PdRhTe2 [P-3m1], (10-10) surface
functional: learned potential, on a structure that it relaxed and DFT didn't
E_ads(C) (MLIP relaxation and energy): 3.78 eV
MLIP adsorption energy of CH3 (MLIP-relaxed structure): 0.85 eV
ΔE_ads(C) − ΔE_ads(CH3) (MLIP energies, MLIP-relaxed geometry): 2.93 eV

Pt2SnSb(10-10) surface [P-6m2]
functional: learned potential, on a structure that it relaxed and DFT didn't
E_ads(C) (MLIP relaxation and energy): 4.29 eV
MLIP adsorption energy of CH3 (MLIP-relaxed structure): 0.51 eV
ΔE_ads(C) − ΔE_ads(CH3) (MLIP energies, MLIP-relaxed geometry): 3.77 eV

Pt2B(0001) surface [P63/mmc]
functional: PET-MAD, on a structure that it relaxed and DFT didn't
E_ads(C) (MLIP relaxation and energy): 3.74 eV
MLIP adsorption energy of CH3 (MLIP-relaxed structure): 0.10 eV
ΔE_ads(C) − ΔE_ads(CH3) (MLIP energies, MLIP-relaxed geometry): 3.64 eV

Hf4MoC3N2 [R-3m], (0001) surface
functional: PET-MAD, on a structure that it relaxed and DFT didn't
E_ads(C) (MLIP relaxation and energy): 1.90 eV

ZrIrZn [Pnma], (210) surface
functional: PET-MAD, on a structure that it relaxed and DFT didn't
E_ads(C) (MLIP relaxation and energy): 2.22 eV

ErNi2Ge2(103) surface [I4/mmm]
functional: PET-MAD, on a structure that it relaxed and DFT didn't
E_ads(C) (MLIP relaxation and energy): 2.75 eV
MLIP adsorption energy of CH3 (MLIP-relaxed structure): 0.51 eV
ΔE_ads(C) − ΔE_ads(CH3) (MLIP energies, MLIP-relaxed geometry): 2.25 eV

half-Heusler NiZnSb(110) surface
functional: learned potential, on a structure that it relaxed and DFT didn't
E_ads(C) (MLIP relaxation and energy): 3.26 eV
MLIP adsorption energy of CH3 (MLIP-relaxed structure): 0.74 eV
ΔE_ads(C) − ΔE_ads(CH3) (MLIP energies, MLIP-relaxed geometry): 2.53 eV

half-Heusler MnNiSb(110) surface [F-43m]
functional: learned potential, on a structure that it relaxed and DFT didn't
E_ads(C) (MLIP relaxation and energy): 2.96 eV
E_ads(O) (MLIP relaxation and energy): -0.15 eV
E_ads(C) − E_ads(O) (MLIP relaxation and energies): 3.10 eV

Ni2PdSb3Te(0001) surface [P3m1]
functional: learned potential, on a structure that it relaxed and DFT didn't
E_ads(C) (MLIP relaxation and energy): 4.28 eV
MLIP adsorption energy of CH3 (MLIP-relaxed structure): 0.62 eV
ΔE_ads(C) − ΔE_ads(CH3) (MLIP energies, MLIP-relaxed geometry): 3.67 eV

ErNiSb2(001) surface [P4/nmm]
functional: PET-MAD, on a structure that it relaxed and DFT didn't
E_ads(C) (MLIP relaxation and energy): 3.53 eV
MLIP adsorption energy of CH3 (MLIP-relaxed structure): 0.53 eV
ΔE_ads(C) − ΔE_ads(CH3) (MLIP energies, MLIP-relaxed geometry): 3.00 eV

TbNi4Sn(100) surface [F-43m]
functional: PET-MAD, on a structure that it relaxed and DFT didn't
E_ads(C) (MLIP relaxation and energy): 1.99 eV
E_ads(O) (MLIP relaxation and energy): -0.81 eV
E_ads(C) − E_ads(O) (MLIP relaxation and energies): 2.80 eV

Pt2Ga2Pb(0001) surface [P63/mmc]
functional: learned potential, on a structure that it relaxed and DFT didn't
E_ads(C) (MLIP relaxation and energy): 3.24 eV
MLIP adsorption energy of CH3 (MLIP-relaxed structure): 0.52 eV
ΔE_ads(C) − ΔE_ads(CH3) (MLIP energies, MLIP-relaxed geometry): 2.72 eV